Q: What does RPBE//rev-vdW-DF2 give for H₂O* → OH* + H* on Ru(0001) already carrying 2.9 × 10¹⁴ PF₃/cm² (periodic surface cell of 1.02 square nanometres) (remark: not checked against measurements)?
A: The energy change of the surface reaction, each species adsorbed on its own is -0.11 eV.

Task: estimate the r2SCAN+rVV10//rev-vdW-DF2 result for the HCN* → CN* + H* step on the (001) face of Al/Cu-terminated η2-CuAl, indexed with b < c < a (remark: not checked against measurements).
Answer: energy change of the surface reaction, each species adsorbed on its own -0.22 eV

Q: What does RPBE//rev-vdW-DF2 give for the reaction Al(C2H5)3Cl* + ZrCp2Cl* → Zr(C2H5)Cp2Cl* + Al(C2H5)2Cl* on Al-terminated D023-ZrAl3(110) (remark: this method puts whole depositions too far uphill)?
A: The energy change of the surface reaction, each species adsorbed on its own is 0.09 eV.

Q: What does r2SCAN+rVV10//rev-vdW-DF2 give for the reaction acac* → CH3C(CH)O* + CH3CO* on Co/Si-terminated CoSi2(110) (acac: acetylacetonate) (remark: not checked against measurements)?
A: The energy change of the surface reaction, each species adsorbed on its own is -0.15 eV.

Task: estimate the RPBE//rev-vdW-DF2 result for the reaction Ir(EtCp)(cod)* → Ir(cyclo[C(CH2CH2)CHCHCHCH])(cod)* + H* on Ir(100) (cod: 1,5-cyclooctadiene) (remark: this method puts whole depositions too far uphill; an adsorbate's ring lies on the surface, and has nearly left its metal).
Answer: energy change of the surface reaction, each species adsorbed on its own -1.90 eV

Q: What does PBE0-D3(BJ) on r2SCAN+rVV10 geometries give for the reaction Mg-O + HCl → Mg-Cl + H-O of one molecule with one Mg-O bond in amorphous MgSiO3 (at one 1.91 Å bond picked for a low transition state, with the attacked Mg bonded to 5 O, and the leaving O to 1 Si and 2 Mg at angles of 88° and 170° to the bond) (remark: the same calculation in r2SCAN+rVV10 missed its lab check on reaction energies; a learned potential made the glass; other bonds change too; the search is unsure in glasses with a metal; the molecule falls apart with no barrier; the attacked bond doesn't fully break)?
A: The reaction energy relative to the gas-phase molecule and the pristine glass (negative = exothermic) is -1.35 eV.

Q: What does rev-vdW-DF2//r2SCAN+rVV10 give for the etch step *InF4 + HCl(g) → *InF4-Cl + H (on 1 F) (HCl splitting its H-Cl bond) on fluorinated Ia-3 In₂O₃(111) carrying 10.1 F per square nanometre (lateral cell size: 1.78 nm²) (remark: not checked against measurements; other bonds change too; the product isn't quite the equation's; the surface has many forms, and lower ones may exist)?
A: The energy of reaction (infinitely separated reactants to product) is -0.67 eV.

Q: What does rev-vdW-DF2 give for the elementary step Si₃H₈* → SiH₃SiH₂* + SiH₃* on CoSi(100) (Co/Si termination) precovered with 1.9 Cp per nm² (periodic surface cell of 1.56 square nanometres) (remark: not checked against measurements; an adsorbate has partly split; an adsorbed state may be short-lived; it may split as it lands)?
A: The energy change of the surface reaction, each species adsorbed on its own is -0.77 eV.

Q: What does rev-vdW-DF2 give for Rh(CH₂CHCHCH₂)(ads) → Rh(ads) + CH₂CHCHCH₂(ads) on Rh(100) (remark: this method puts whole depositions too far uphill)?
A: The energy change of the surface reaction, each species adsorbed on its own is -0.13 eV.

Q: What does optB88-vdW//rev-vdW-DF2 give for cleavage of the ring–SiCl₂ bond in cyclo[CH(SiCl₂)CHCHCHCH]*, giving (Cp)* and SiCl₂*, on the (110) face of the tetragonal phase of MoSi₂ terminated by Mo/Si (remark: not checked against measurements)?
A: The energy change of the surface reaction, each species adsorbed on its own is 0.58 eV.

Q: What does r2SCAN on r2SCAN+rVV10 geometries give for the reaction Si-O + HBr → Si-Br + H-O of one molecule with one Si-O bond in amorphous SiO₂ network averaging 1/6 OH group per Si atom (model stoichiometry Si₃₆O₇₅H₆) (avg. over 3 typical bond sites) (remark: the same calculation in r2SCAN+rVV10 missed its lab check on reaction energies; the glass is a bond-switching model; at some sites the attacked bond doesn't fully break)?
A: The reaction energy relative to the gas-phase molecule and the pristine glass (negative = exothermic) is 1.55 eV.

Task: estimate the rev-vdW-DF2 result for the reaction SiH₄* + F* → SiH₃* + HF* on Si-terminated ZrSi₂(021) (axes c < a < b) (remark: not checked against measurements).
Answer: energy change of the surface reaction, each species adsorbed on its own 0.25 eV

Task: estimate the r2SCAN+rVV10//rev-vdW-DF2 result for the reaction of adsorbed Ti(CH₃)Cl₃ with adsorbed H to form adsorbed Ti(CH₃)Cl₂ and adsorbed HCl on the Al-terminated (110) facet of Al₃Ti (remark: this method puts whole depositions too far uphill; may include the slab's own magnetism).
Answer: energy change of the surface reaction, each species adsorbed on its own 1.71 eV

Q: What does r2SCAN+rVV10//rev-vdW-DF2 give for *MoO₂I₂ → *MoO₂I + *I on Mo(110) predosed with carbon to 8.9 atoms nm⁻² (periodic surface cell of 1.12 square nanometres) (remark: this method puts whole depositions too far uphill; the surface itself rearranges; the layer rearranges into a higher form than its reference, and a lower one may exist; it may split as it lands; the layer has a lower arrangement that the search missed; may include a further rebuilding of the surface)?
A: The energy change of the surface reaction, each species adsorbed on its own is -0.13 eV.

Q: What does optB88-vdW//rev-vdW-DF2 give for the elementary step CH₃C(C)NH* + * → CH₃CNH* + C* on Pt(111) (remark: not checked against measurements)?
A: The energy change of the surface reaction, each species adsorbed on its own is -0.10 eV.

Q: What does r2SCAN+rVV10 give for the reaction SiH2Cl* → SiH2* + Cl* (decomposition of an adsorbed fragment; the group's Cl moves to a surface Ge atom that is bonded to its site, and its Si atom bonds to a surface Ge atom that is bonded to its site) at neighbouring atoms of two dimers in one row (Ge-SiH2Cl and Ge-Cl) on otherwise clean Ge(001)-(2×1) surface (2.56 nm² simulation cell) (remark: not checked against measurements; the reference surface relaxed to a lower form)?
A: The reaction energy is 0.28 eV and the best-site reaction energy to the product, among the sites sampled is 0.10 eV.